First-principles data

LiPtGa2 in Fm-3m / DFT (PBEsol) / density of states within about 0.4 eV of the Fermi energy 0.231 states/eV per atom